Calculated properties

Crystal & Symmetry & Method & Result \\
\hline
Gd-Rh-In compound GdRh$_2$In & P4/mmm, no. 123 & r2SCAN & absorption of a small sphere in water (400 to 700 nm) 16 μm²/μm³; absorption of a small sphere in water (700 to 1350 nm) 3.8 μm²/μm³ \\
La2Pt3As & Fmmm & r2SCAN & states at Fermi level with spin-orbit coupling 0.25 per eV per atom \\